Calculated properties

GeTi₂C₂Sn (I4̄m2, tetragonal) was studied in HISS (remark: doubtful), where its computed smallest direct gap equals 0.626 eV.
Within rSCAN, ordered Ge₀.₈₇₅Si₀.₁₂₅ (Cm, monoclinic) (uniaxial [100] strain of +2.25%) is found to have a computed smallest direct gap of 0.394 eV.
Within r²SCAN, InVO₄ (I4₁/a, tetragonal) (applied [100]–[001] shear of +1.5%) is found to have an energy relative to the unstrained cell of 0.273 meV/atom and a shear stress of 0.515 GPa.
Within PET-OMat-S (machine-learned potential), anti-CdCl2-type Cs₂O (+3% equibiaxial strain in (0001), other strain components zero) is found to have a lowest optical phonon at the zone centre (negative if imaginary) of 49.22 cm⁻¹.